First-principles data

According to RPBE at r2SCAN's lattice, a C<sub>Si</sub>-H<sub>i</sub> pair in Si (charge 0, C3v symmetry, local vibrational mode: the 3rd highest of 4, 2-fold degenerate) has a vibrational wavenumber in the harmonic approximation using a cell with 64 sites and a single k point of 632 cm^-1. According to r2SCAN, the N<sub>i</sub> defect in baddeleyite (ZrO<sub>2</sub>) (charge +3, C1 symmetry, local vibrational mode: the 2nd highest of 3, mainly a stretch of O-N) (remark: its lab check passed, but had no case like this) has a harmonic vibrational frequency of 1207 cm^-1, a harmonic wavenumber after ¹⁴N → ¹⁵N isotopic substitution at the defect N atom of 1181 cm^-1 and a ¹⁸O-labelled mode wavenumber in the harmonic approximation (label replacing one ¹⁶O at 1.28 Å from the N of the defect) of 1185 cm^-1. According to HSE06 at r2SCAN's lattice, the O<sub>i</sub> defect in zinc oxide (ZnO) (charge 0, C1 but nearly Cs symmetry, local vibrational mode: the 2nd highest of 4, mostly of atoms other than the defect's O) (remark: its lab check passed, but had no case like this; may lie within the host's longitudinal optical band) has a harmonic vibrational frequency of 621 cm^-1. At the PBEsol level, the band of the scissor of CH2 bonded to C and N (mixed with the antisymmetric deformation of CH3 bonded to N; 2 modes per cell) at the reacting site after the step N-H* + Hf(NEtMe)4 → N-Hf(NEtMe)3* + HNEtMe on β-Si3N4(0001) with 6.0 NH2 and 6.0 NH per nm² (1.5 nm² cell) (remark: such values missed their lab check in r2SCAN+rVV10; the product may have lower forms) shows an intensity-weighted harmonic frequency ΣI_iω_i/ΣI_i of 1388 cm^-1. According to HSE06 at r2SCAN's lattice, a F<sub>O</sub>-H<sub>i</sub> pair in hafnium zirconium oxide (HfZrO<sub>4</sub>) (Pc, monoclinic) (polar orthorhombic phase, Hf and Zr in alternate (001) planes, charge 0, at a 3-fold site of O, C1 symmetry, local vibrational mode: the highest of 3) has a vibrational wavenumber in the harmonic approximation using a cell with 96 sites and a single k point of 1542 cm^-1. According to HSE06 at r2SCAN's lattice, a Si<sub>Ga</sub>-Si<sub>Ga</sub> pair in indium gallium zinc oxide (InGaZnO<sub>4</sub>) (P2/m, monoclinic) (Ga and Zn ordered in rows, charge +2, Ci but nearly C2h symmetry, local vibrational mode: the 2nd highest of 8) (remark: its lab check passed, but had no case like this) has a harmonic vibrational frequency of 928 cm^-1. At the r2SCAN+rVV10 level, the band of the symmetric Si-O stretch of O bonded to two Si (mixed with the motion of the slab's own bonds; skeletal bend at Si bonded to C and three O; one mode per cell) at the reacting site after the step O-H* + SiPh(OMe)3 → O-SiPh(OMe)2* + MeOH on α-cristobalite SiO<sub>2</sub>(101) surface with 4.9 single silanol groups per nm² (1.6 nm² surface cell) (remark: such values missed their lab check in r2SCAN+rVV10; the product may have lower forms; less sure, as it couples to atoms that were held) shows a harmonic frequency of 752 cm^-1 and an ω<sub>harm</sub> (D in place of H) of 725 cm^-1. At the HSE06 at r2SCAN's lattice level, a C<sub>O</sub>-Sn<sub>Hf</sub> pair in monoclinic HfO<sub>2</sub> (charge +4, at a 3-fold site of O, C1 symmetry, local vibrational mode: the 3rd highest of 3, mostly of atoms other than the defect's C) (remark: its lab check passed, but had no case like this) shows a harmonic vibrational frequency of 1122 cm^-1.